Crystal	Space group	System	Method	Remark	Surface formation energy [J/m^2]
orthorhombic ZnSiN2	Pna21	(100) surface, 10.5 Å film	GGA-PBE	doubtful: it includes the strain energy of another functional's geometry	1.9
HfTi2N3	I4/mmm	(110) surface, 6.5 Å film	r2SCAN meta-GGA	doubtful: it includes the strain energy of another functional's geometry	1.5
Os	P63/mmc	(10-10) surface, 14.2 Å film	GGA-PBE	doubtful: it includes the strain energy of another functional's geometry	3.5
TiGeO₄	#65	(100)-oriented surface, 6.4 Å thin film	r²SCAN+rVV10	-	0.8